Simulation summary

- a single Co adatom on Nb(100): transition-state theory on RPBE with r2SCAN+rVV10's prefactor (remark: the same calculation in r2SCAN+rVV10 missed its lab check on barriers) hopping rate per path in the easiest direction at 25 °C 3.7e-06 s⁻¹, hopping rate per path in the easiest direction at 100 °C 0.015 s⁻¹, hopping rate per path in the easiest direction at 250 °C 190 s⁻¹, hopping rate per path in the easiest direction at 400 °C 36000 s⁻¹
- bare amorphous InGaZnO4, etch step CHF3(g) → CHF2 (on 1 O) + F (on 1 Ga), with the surface's O-Ga parted (CHF3 breaking its C-F bond), 1.16 nm² cell: RPBE//r2SCAN+rVV10 (remark: not checked against measurements; one patch of a glass that a learned potential made) ΔE_ads before reaction (negative if bound) -0.03 eV, reaction energy ΔEr from the isolated reactants to the product -1.07 eV
- diniobium nitride [P-31m], tantalum-on-niobium substitution: PBEsol on r2SCAN geometries (remark: not checked against measurements) defect formation energy of dissolved Ta, chemical potentials fixed by bulk Ta and bulk Nb 0.00 eV
- hydroxylated monoclinic ZrO2(-111), with 4.5 bridging OH per nm², C atom (bonded to H, O and C, and to O of the surface) of intact adsorbed MeCHO, coverage 0.75 per nm²: HSE06 ΔSCF on r2SCAN+rVV10 geometries (remark: not checked against measurements; a bond of the surface opens) core-level C 1s binding-energy shift (relative to C bonded to H, O and C in gaseous MeCHO) -1.54 eV
- tantalum phosphide [I41md], freestanding 1.14 nm (001) film, non-symmetric slab, 8 layers of atoms, tantalum-terminated upper face decorated with ordered oxygen adatoms (9 nm⁻²), at 300 K, current parallel to the more resistive <100> axis in the film plane: PBEsol + non-self-consistent spin-orbit coupling on rescaled r2SCAN geometries (remark: not checked against measurements) width-normalized ballistic conductance 4.31 G₀/nm, ballistic Landauer conductance per cross-sectional area G/A 0.295 ×10¹⁵ S/m², ballistic conductance per unit area relative to bulk 8.25, relative conductivity σ/σ_bulk (constant-τ approximation, same τ for both) 9.40
- alpha-alumina, magnesium-on-aluminum substitution paired with a gallium-on-aluminum substitution, defect charge 0, electron spin 1/2, point symmetry ~C1: r2SCAN on HSE06 geometries integrated spin density summed over all Al sites -0.01 electrons, integrated spin density summed over all Ga sites 0.00 electrons, integrated spin density summed over all Mg sites 0.00 electrons, integrated spin density summed over all O sites 1.02 electrons
- intermediate 2 for H2O2 oxidation of the In-P bond of In(OH)2(H2O)-PH2 (InP cluster model) in aqueous solution, 3 further explicit waters, etchant at 1 mol/L, multistep oxidation; at this point: with the bond whole and a new group other than water on the metal after the oxidant has split: B3LYP-D4/C-PCM In–P(leaving group) distance 2.558 angstrom
- PtSSe/ZrS2 heterobilayer (PtSSe on top, S-Pt-Se from the bottom) with the top layer slid 7/12 of the long cell diagonal from AbC CaB stacking, strain-matched to a common lattice, stacking letters run upward with anion sites capitalized, AbC AbC falls at 1/3: r2SCAN+rVV10 (remark: not checked against measurements) stacking energy relative to AbC AbC 29.57 meV per unit cell, vertical separation between the closest atomic planes of neighboring layers 3.094 angstrom, potential step (top vacuum minus bottom vacuum) 718.8 mV
- interstitial H in amorphous In-Ga-Sn oxide (In:Ga:Sn = 4:1:1), Fermi level at the conduction band minimum, against ½H2: HSE06 (remark: a learned potential made the glass; not checked against measurements) root-mean-square deviation of the formation energy from its site average, charge +1 0.25 eV, σ(E_form) over sites (q = -1, hydride only at q = -1) 0.38 eV
- amorphous oxide with a metal composition of In:Ga:Zn = 2:3:1, H atom (neighbours Ga at 1.70 Å (which has 4 O), Zn at 1.77 Å (3 O); nearest O at 2.57 and 2.57 Å) at interstitial H (charge -1; as H on metal; nearest metals Ga at 1.7 Å, Zn at 1.8 Å, Ga at 2.7 Å, Ga at 3.1 Å and In at 3.2 Å): HSE06 on r2SCAN geometries (remark: such values missed their lab check, which had only other elements; a learned potential made the glass; usually not the lowest form at this charge) ²H quadrupolar coupling constant (C_Q) 0.067 MHz, η (EFG) 0.15
- beta-silicon nitride, technetium-on-silicon substitution, charge -2, spin 1/2, about C1 symmetry, nucleus: Tc with 5 N at 1.96 to 2.45 Å, part of the defect and with the most spin: DD-PBE0 on HSE06 geometries spin-up minus spin-down electron count in the atom's Voronoi cell 0.733 electrons
- 3C-silicon carbide, phosphorus-on-silicon substitution paired with a boron-on-carbon substitution, 3C polytype, charge +1, spin 1/2, about Cs symmetry, nucleus: C with 4 Si at 1.87 to 1.89 Å, 3.15 Å from the atom with the most spin, mean of 2 alike: HSE06 (remark: probably depends on the cell's size) smallest-magnitude principal component of the carbon-13 HFC tensor -0.50 MHz, principal ¹³C hyperfine coupling constant of intermediate magnitude -0.87 MHz, principal ¹³C hyperfine coupling constant of largest magnitude 7.26 MHz, core-polarization contribution to the ¹³C isotropic hyperfine coupling constant -2.76 MHz